Computed values

Task: estimate the PBEsol result for Ta3CrMo2 (P4/mmm).
Answer: density of states within about 0.2 eV of the Fermi level 0.770 states/eV per atom, shear modulus (Hill average) 76.20 GPa, Young's modulus (Hill average) 206.9 GPa, elastic constant C11 394.5 GPa, elastic constant C12 166.2 GPa and elastic constant C13 164.2 GPa

Task: estimate the HSE06 result for CGSe (P3m1, #156).
Answer: density of states within about 0.2 eV of the Fermi level 0.058 states/eV per atom